- bare Mo(110), C atom (bonded to H and 2 C, and to 2 Mo of the surface; C-C 1.48 to 1.52 Å, C-surface Mo 2.24 to 2.61 Å) of intact adsorbed CoCp2, coverage 0.89 per nm²: RPBE ΔSCF on r²SCAN+rVV10 geometries (remark: not checked against measurements; partly dissociated, with a bond stretched by over 18%) XPS chemical shift of C 1s vs. C bonded to 4 H in CH4(g) (adsorbate-free surface work function added) -2.29 eV
- amorphous In-Zn oxide (In:Zn = 2:1), O atom (bonded to 3 In; to 3 In and 1 Zn without the defect; 1.52 Å from the defect) at interstitial H (charge +1; as a hydroxyl; nearest metals In at 2.6 Å, In at 2.7 Å, In at 2.7 Å, Zn at 2.8 Å and In at 2.9 Å): DFT-r2SCAN (remark: not checked against measurements; a learned potential made the glass; includes a lasting rearrangement of the glass; without the cell's charged background, about 0.2 eV higher per unit of positive charge; with the core hole its sign may differ) initial-state chemical shift of the O 1s binding energy from its mean in the defect-free film -0.04 eV, initial-state oxygen 1s core-electron binding energy minus that of the same atom without the defect -0.11 eV
- interstitial H near the interface of amorphous Al2O3 on ZnO(11-20), 1.8 Å from interface 1 in a-Al2O3, bonded to 1 O for q = +1 and to 1 Al for q = -1: DFT-HSE06 (remark: one site in one model; one charge is only metastable; not converged with the cell's size; this method missed its lab check) Fermi level above the amorphous Al2O3 VBM at which charge states +1 and -1 have equal formation energy 3.48 eV, depth of the (+1/-1) defect level below the conduction band edge of amorphous Al2O3 1.96 eV
- amorphous In-Ga-O with In:Ga = 1:2, Ga atom (bonded to 4 O at 1.80 to 2.00 Å), quenched sample no. 8, free of defects: LAK on r²SCAN geometries (remark: such values missed their lab check; a learned potential made the glass) ⁷¹Ga C_Q 22.2 MHz
- beta-Ga2O3 (C2/m, #12), hydrogen–nitrogen defect pair (H_i–N_O), O site, CN = 3 (Ga), d_avg = 1.87 Å, M = 1 μB (q = +1), 0 μB (q = 0), metastable at q = +1: DFT-HSE06 (remark: one charge is never the lowest (negative U); such values missed their lab check) accepting-mode phonon energy ħΩ for charge state +1, along the +1/0 configuration coordinate 28 meV, reorganization energy in charge state 0, from the optimized geometry of charge state +1 1.65 eV, dimensionless Huang–Rhys coupling constant S for the defect relaxing in charge state 0 from its charge +1 geometry 37, accepting-mode phonon energy ħΩ for charge state 0, along the +1/0 configuration coordinate 41 meV, emission linewidth at 0 K for electron capture by the +1 charge state 0.63 eV
- isolated Pt atom adsorbed at the B-type ledge of Mg(0001) (triangular microfacet geometry): transition-state theory on RPBE with r²SCAN+rVV10's prefactor (remark: the same calculation in r2SCAN+rVV10 missed its lab check on barriers; the adatom is metastable, as it's lower once it enters or rearranges the surface) hopping rate per path for step descent at 25 °C 54 s⁻¹, hopping rate per path for step descent at 100 °C 6900 s⁻¹, hopping rate per path for step descent at 250 °C 1.7e+06 s⁻¹, hopping rate per path for step descent at 400 °C 3.7e+07 s⁻¹
- the reaction CH3* → CH2* + H* on Si-terminated C54-TiSi2(111) precovered with 10.3 CH3 per nm², 1.36 nm² cell: harmonic transition-state theory on optB88-vdW//rev-vdW-DF2 (remark: the same calculation in rev-vdW-DF2 missed its lab check on clean surfaces' barriers; the surface itself rearranges; the layer rearranges into a lower form than its reference; the layer has a lower arrangement that the search missed; counts from the reactant's rearranged layer; may include a further rebuilding of the surface) log10(kf/s⁻¹) at 200 °C 4.0, log10(kf/s⁻¹) at 300 °C 5.6, log10(kf/s⁻¹) at 400 °C 6.7
- diamond-cubic Ge (Fd-3m, #227), substitutional tellurium dopant, net charge +1, 1 unpaired e⁻, 1E20 defects/cc, temperature 300 K, relaxation-time approx., free-carrier scattering omitted: HSE06 (partly with r²SCAN force constants) + T-matrix and Boltzmann transport (remark: the same calculation in r2SCAN missed its lab check on dopants that give free carriers; leaves out scattering by the defect's spin or reorientation; from a small supercell, whose images affect the defect strongly) frequency below which phonons carry 50% of the heat 0.98 THz, phonon MFP Λ at κ_cum/κL = 50% 990 nm
- perovskite KTaO3 with 1 Na for K in 8 formula units, stress-free, space group Pm-3m: r²SCAN+rVV10 (remark: not checked against measurements) average length of the bonds to potassium 2.814 angstrom, shortest K–ligand distance 2.805 angstrom, effective coordination number of K 12.0, max. K displacement from ideal site 0.00 angstrom, average length of the bonds to sodium 2.793 angstrom, shortest Na–ligand distance 2.793 angstrom
- Sc-substituted polar orthorhombic Hf0.5Zr0.5O2 with Sc on 12.5% of cation sites and 3.12% of the O sites vacant to compensate it, on a (111) polar-phase template at 0% epitaxial strain, in its own energetically favored orientation, one Hf14Zr14Sc4O62 quasirandom configuration: DFT-r2SCAN (remark: not checked against measurements) smallest of the three pseudocubic lattice parameters 5.059 angstrom, pseudocubic lattice parameter bpc, with apc ≤ bpc ≤ cpc 5.102 angstrom, maximum pseudocubic lattice parameter 5.231 angstrom
- cyclo[CCH2CHCHCCH2CHCH]* + O* → cyclo[CCH2CHCHCCHCHCH]* + OH* on Rh(100): rev-vdW-DF2 (remark: not checked against measurements) reaction energy E_rxn, non-interacting separate adsorbates -0.14 eV
- Si0.5Ge0.5(100)-(2×1):H, one H per dimer atom, with an F areal density of 4.9 nm⁻² replacing H, recoil ejection of Ge from the surface, kick along the outward normal to the Ge atom, which has 2 Ge-Si and 1 Ge-Ge bonds to the surface and lies 2.62 Å below the highest atom, 1.22 nm² cell at 0 K, one trajectory after a recoil of 7.486 eV: r²SCAN molecular dynamics Ge rise (t = 11.8 fs) 0.52 angstrom, Ge rise (t = 23.8 fs) 1.00 angstrom, Ge rise (t = 38.8 fs) 1.52 angstrom, Ge rise (t = 56.8 fs) 2.02 angstrom, Ge rise (t = 79.3 fs) 2.52 angstrom, Ge rise (t = 104.8 fs) 3.00 angstrom
- w-AlN, hydrogen–zirconium defect pair (H_i–Zr_Al), charge -1, spin 1/2, about Cs symmetry, nucleus: N with 3 Al at 1.81 to 1.90 Å and 1 Zr at 2.09 Å, 2.09 Å from the atom with the most spin, mean of 2 alike: DFT-HSE06 Np↑ − Np↓ in the atom's PAW sphere 0.011 electrons
- bare Ag(111), reaction H2O → OH* + H* (dissociative adsorption), 1.15 nm² cell: transition-state theory on RPBE//r²SCAN+rVV10 (remark: r2SCAN+rVV10 missed its lab check on barriers) log10(rate/s⁻¹) per free site from the gas at 1 Torr, 100 °C -21.7, log10(rate/s⁻¹) per free site from the gas at 1 Torr, 200 °C -16.5, log10(rate/s⁻¹) per free site from the gas at 1 Torr, 300 °C -13.0, log10(rate/s⁻¹) per free site from the gas at 1 Torr, 400 °C -10.5
- reaction Pt(CH3)2(CO)2* → Pt(CH2)(CH3)(CO)2* + H* on Si-terminated PtSi(011) (axes b < a < c) precovered with 5.7 Cl per nm², A = 1.58 nm²: RPBE//rev-vdW-DF2 (remark: the surface itself rearranges; it binds differently on the clean surface) change in transition-state energy from the clean surface, with both energies relative to the gas 2.17 eV
- MoCl4 on Si-terminated Mo3Si(110) with a preadsorbed N(CH3)2 density of 3.7 × 10¹⁴ cm⁻², A = 1.35 nm²: rev-vdW-DF2 (remark: this method missed its lab check on clean surfaces; the layer rearranges into a higher form than its reference, and a lower one may exist; it may split as it lands; the search may have missed a lower arrangement of the layer) weakening of adsorption relative to the clean surface (positive if weaker) 0.51 eV